Calculated properties

HSE06 on r²SCAN geometries gives the recoil ejection of Cl from the surface of α-cristobalite SiO2(101) with 4.9 single silanols per nm², then modified (added HCl: 0.6 per nm²) (1.63 nm² slab at 0 K, Cl launched along the outward normal from 1.59 Å below the top atom, 1 bond to substrate Si) (remark: not checked against measurements) an energy to remove a neutral Cl atom to infinity without relaxation of 5.01 eV.
HSE06 on r²SCAN geometries predicts that an O atom (bonded to 2 In and 2 Zn at 1.92 to 2.23 Å) in low-density amorphous structure of InGaZnO4 at 5.24 grams per cubic centimetre (defect-free, melt-quenched sample 5) (remark: such values missed their lab check; a learned potential made the glass) has a ¹⁷O quadrupole coupling constant (C_Q) of 1.67 MHz.
PBEsol gives N diffusing interstitially in cubic diamond (C) (path: the lowest for long-range travel, charge 0) (remark: the same calculation in r2SCAN missed its lab check) a migration volume ΔV_m = ∂E_m/∂P of 0.0 Å^3, a biaxial strain sensitivity of the activation energy for migration, (001) plane, tension positive, signed minimum over orientations of -100 meV/%, a highest slope of migration energy vs. tensile biaxial strain in the (001) plane among hop orientations of 153 meV/%, a minimum strain derivative of the migration barrier over orientations, uniaxial stress along [110] (tensile strain positive) of -181 meV/% and a (∂E_m/∂ε)_max over orientations, uniaxial stress along [110], tension positive of 178 meV/%.
r2SCAN predicts that a regular O atom near the interface of amorphous Al2O3 on bixbyite In2O3(001) (3.0 Å into the amorphous Al2O3 from interface 1, total charge +1, reaction: O-H → H on another O, sought towards the channel's middle) (remark: one path at one site in one model; not checked against measurements) has a forward activation energy of 0.31 eV, a reverse barrier of 0.54 eV and a ΔE_rxn of -0.23 eV.
r²SCAN+rVV10//rev-vdW-DF2 gives NH3 adsorbed on Mo(110) precovered with 4.5 N(CH3)2 per nm² (1.12 nm² cell) (remark: the same calculation in rev-vdW-DF2 missed its lab check on clean surfaces; the layer rearranges into a higher form than its reference, and a lower one may exist) a ΔE_ads (negative for stable adsorption) of -0.56 eV and a shift in adsorption energy vs. the clean surface (positive if weaker) of 0.65 eV.
r²SCAN+rVV10 predicts that a Cl atom (bonded to Al; one of 3 alike) of intact adsorbed AlCl3 on Si0.5Ge0.5(100)(2×1) surface with one hydrogen atom bonded to each end of every dimer (at a coverage of 0.82/nm²) (remark: one random arrangement of the alloy) has a Cl–Al bond length of 2.10 Å and a height above the topmost non-hydrogen atom of the adsorbate-free surface of 3.0 Å.
transition-state theory on optB88-vdW//r²SCAN+rVV10 gives the reaction OH* + BuSH → SBu* + H2O (BuSH = butanethiol) on hydroxylated rutile SnO2(110), with 4.7 terminal OH and 4.7 bridging OH per nm² (1.29 nm² surface unit cell, gas-phase pressure of 10 Pa) (remark: r2SCAN+rVV10 missed its lab check on sticking probabilities; sensitive to the slab's thickness) an activation energy for reaction out of the adsorbed state from the Arrhenius equation at 250 °C of 1.16 eV, a log10(k/s⁻¹) from the adsorbed state at 250 °C of 0.2, a log10 of the reverse rate constant in s⁻¹ at 250 °C of 0.5 and a log10 of the reactive sticking coefficient at 250 °C of -10.3.
scalar-relativistic r²SCAN gives the Al + Tl system (two neutral atoms in free space) (positive sign corresponds to δ+ on Tl, lowest electronic state obtained) an electric dipole moment μ(r = 0.25 Å) of -4.31 D, an electric dipole moment μ(r = 0.3 Å) of -5.11 D, an electric dipole moment μ(r = 0.35 Å) of -2.64 D, an electric dipole moment μ(r = 0.4 Å) of -1.37 D, an electric dipole moment μ(r = 0.45 Å) of -0.31 D and an electric dipole moment μ(r = 0.5 Å) of 0.72 D.
transition-state theory on rev-vdW-DF2//r²SCAN+rVV10 gives the reaction N-H* + Hf(NEtMe)4 → N-Hf(NEtMe)3* + HNEtMe (Hf(NEtMe)4 = tetrakis(ethylmethylamido)hafnium) at a full inhibitor layer of butanal (bound by butanal → C4H8O*; 0.9 per nm²) on a-Si3N4 slab terminated by NH2 (4.3 nm⁻²) and NH (4.3 nm⁻²) (1.16 nm² surface unit cell, gas-phase pressure of 10 Pa) (remark: not checked against measurements; its edge-sharing tetrahedra may be unusually reactive; one patch of a glass that a learned potential made; the slab has a lower form; with estimated vibrations) a log10 of the reverse rate constant in s⁻¹ at 250 °C of 8.3 and a log10 of the reactive sticking coefficient at 250 °C of -4.9.
r²SCAN+rVV10 on rescaled rev-vdW-DF2 geometries gives Nb in place of one Al atom 2.5 Å below the Al/Sc-terminated Al3Sc(111) surface (remark: the same calculation in rev-vdW-DF2 missed its lab check on pure metals) a substitution energy of Nb for Al relative to bulk Nb and bulk Al of 1.07 eV and an impurity segregation energy, E(this site) − E(same site type 4.9 Å deep) of -0.15 eV.
ωB97X-D3(BJ) gives the reactant complex of the gas-phase ligand exchange Ni(CH2CHCH2)Cp + AlI3 → NiCpI + Al(CH2CHCH2)I2 (singlet state) an Al–C distance (bond formed in the reaction) of 2.21 Å and a bond order (Mayer) of the Al–C bond formed on going from reactants to products of 0.61.
ωB97M-V/C-PCM//B3LYP-D4 predicts that the aqueous oxidation of the Si-Si bond of SiH(GeH3)2-SiH3 (a cluster model of SiGe) by HO2⁻ (stepwise oxidative pathway, 1 M etchant, 3 added explicit waters) (remark: this method missed its lab check) has a ΔG(separated reactants → reactant complex) at 25 °C of 25.9 kJ/mol, a G_rel of the 1st TS (forming Si–O bond, 25 °C, zero at separated reactants) of 33.7 kJ/mol, a G_rel (intermediate, scissile bond intact, 25 °C, zero at separated reactants) of 15.6 kJ/mol, a Gibbs free energy of TS2 (Si–O bond formation, Si–Si and O–O bond cleavage) relative to the separated reactants at 25 °C of 51.2 kJ/mol and a free energy of the product complex with respect to the isolated reactants at 25 °C of -486.4 kJ/mol.
rev-vdW-DF2 predicts that CH2CNH on the silicon-terminated IrSi(011) surface, Miller index referred to axes b < a < c has a nearest-neighbour C_ads–Si_surf distance of 2.03 Å, a nearest-neighbour C_ads–Ir_surf distance of 2.04 Å, a nearest-neighbour N_ads–Si_surf distance of 1.82 Å, a d_C–H of the adsorbed species of 1.10 Å, a C–C bond length in the adsorbate of 1.46 Å and a d_C–N of the adsorbed species of 1.34 Å.
r²SCAN-D4/SMD//B3LYP-D4 predicts that the aqueous-phase hydrolysis of the Ga-P linkage by H3O⁺ in the Ga(OH)2(H2O)-PH2 cluster representing GaP (hydrolytic pathway, 1 M etchant, 3 added explicit waters) (remark: this method missed its lab check; in ωB97M-V/SMD it lies below a neighboring minimum, so is no barrier from that side; includes the metal's uptake of water; the metal may hold too few waters) has a G_rel(TS2) at 25 °C (Ga–P bond rupture, isolated reactants = 0) of -7.0 kJ/mol.
PBEsol gives the Σ21 (541)[-111] symmetric tilt grain boundary in diamond-cubic Si (remark: not checked against measurements; may depend on the cell's size) an ideal work of separation of 2.64 J/m2.
r2SCAN gives C-doped GaAs (F-43m, 6.9×10²⁰ cm⁻³, 3.12% of As sites substituted) (regularly spaced neutral dopants, constrained to the pristine r2SCAN cell, no SO coupling) (remark: not checked against measurements) an E_c(L) − E_CBM in the undoped host of 0.409 eV and a change with doping in the height of the L valley above the conduction band edge of 0.151 eV.
ωB97M-V/SMD//B3LYP-D4 with no outer waters gives the monoanion [Te(C3H2O4)(OH)5]⁻ in water solution (octahedral, singlet, ligand bound by 1 carboxyl O; ligand, in any protonation state: malonate) an IAO charge on Te of 2.81 e, an intrinsic atomic orbital charge on the malonate ligand of -1.42 e, a mean IAO fragment charge per hydroxido ligand of -0.48 e and an IAO partial charge of the most positively charged hydrogen atom of 0.421 e.
scalar-relativistic ωB97M-V predicts that the He + Sn system (two neutral atoms in free space) (lowest state found, impact parameter b = 0, vs. E_cm) (remark: not checked against measurements) has a distance of closest approach r_0 at E = 1000 eV of 0.2831 Å and a distance of closest approach r_0 at E = 3000 eV of 0.1605 Å.
ωB97M-V/C-PCM//B3LYP-D4 gives wet-chemical scission of the organosilicate low-k model compound Si(OH)3–CH3 at its Si–C bond by OH⁻ plus N(CH3)4⁺ in aqueous medium (1 M pre-complexed etchant, +3 explicit H2O, associative route) (remark: this method missed its lab check) a ΔG(separated reactants → reactant complex) at 25 °C of -17.4 kJ/mol, a G_rel of the 1st TS (forming Si–O bond, 25 °C, zero at separated reactants) of 36.4 kJ/mol, a Gibbs energy of the addition intermediate at 25 °C measured from the isolated reactants of 19.9 kJ/mol, a G(TS2) − ΣG(isolated reactants) for Si–C bond breaking with H transfer at 25 °C of 104.5 kJ/mol and a free energy of the product complex with respect to the isolated reactants at 25 °C of -107.6 kJ/mol.
RPBE//rev-vdW-DF2 predicts that the reaction CH2CHO* + O* → CH2CO* + OH* on Ru(0001) (remark: not checked against measurements) has a Δ_rE for separately adsorbed species of 0.34 eV.
r²SCAN+rVV10//rev-vdW-DF2 gives the reaction SiH2N(CH3)2* → SiHN(CH3)2* + H* on Si-terminated ZrSi2(021) (axes c < a < b) (remark: not checked against measurements) a Δ_rE for separately adsorbed species of -0.40 eV.
RPBE predicts that a single Cu adatom on one layer of pseudomorphic Cu on Co(0001) (remark: the added element's arrangement is assumed) has a minimum adatom–Cu distance at the TS of the lowest-barrier hop of 2.37 Å, a height above the topmost atom of the clean surface at the saddle point of the lowest-barrier hop of 1.91 Å, a net Bader charge at the saddle point of the lowest-energy hopping path of 0.05 e and an absolute Hirshfeld spin moment of the adatom at the saddle point of the easiest hop of 0.01 μB.
HSE06-D3//r²SCAN+rVV10 gives EtNH2 adsorbed on hydroxylated monoclinic ZrO2(-111), with 4.5 bridging OH per nm² (coverage 0.75 per nm², intact) (remark: not checked against measurements) a binding energy to the surface (negative if bound) of -1.41 eV.
r2SCAN gives fcc-Ir(110) + 1 H adatom/cell (lateral cell area of 125 Å²) an average Ir–H bond length between deposited atoms and the substrate of 1.59 Å.